First-principles data

Na2SrZrCl8 (space group P2/m) by r2SCAN+rVV10 → energy separation ΔE to the next valence band 0.05 eV
ThSrCs2Se4 (space group P2/m) by r2SCAN+rVV10 → energy separation ΔE to the next valence band 0.07 eV
NpPrK2O6 (space group Fm-3m) by r²SCAN → energy separation ΔE to the next valence band 0.00 eV
ZrGa2I6 (space group R-3) by r2SCAN+rVV10 → energy separation ΔE to the next valence band 0.88 eV